Simulation summary

* LiRuCl6 in R-3: M11 (remark: not the ground state) largest spin moment on one atom 2.547 μB
* VS2 in R3m, -3.6% uniaxial strain along [1-100]: HSE06+D3(BJ) largest spin moment on one atom 0.999 μB, energy relative to the unstrained cell 12.63 meV/atom, uniaxial stress, positive in tension -6.919 GPa
* rhombohedral CaNi₄O₈ in R3̄m, -0.5% strain applied along the [0001] axis: HSE06 largest spin moment on one atom 1.732 μB, energy relative to the unstrained cell 0.125 meV/atom, uniaxial stress, positive in tension -0.664 GPa
* LaRhBiO6 in P312: HSE06 largest spin moment on one atom 0.654 μB